Simulation summary

When a neutral O vacancy (site 2 of 4) in Mg3ZnO4 in C2/m (32-atom cell) is calculated with DD-r²SCANH, the calculated widest band gap in the vicinity of the Fermi level is 4.457 eV and the calculated highest occupied to lowest unoccupied eigenvalue gap is 4.457 eV.

We ran TASK on a 2D sheet of monoclinic N2S3Cl2 in P21 (number of layers: 1) and found that its calculated energy band gap is 2.20 eV.

When the (0 1 0) surface plane of orthorhombic Sc2SbBi in Pbcm (d_slab = 3.6 Å) is calculated with PBEsol, the specific surface energy is 0.81 J/m^2.

When an arsenic atom occupying a nitrogen lattice site (site 4 of 6) in triclinic MoSrN3 in P1 (1 out of 18) is calculated with PET-OMat-S (machine-learned potential), the energy of substitution is 2.35 eV.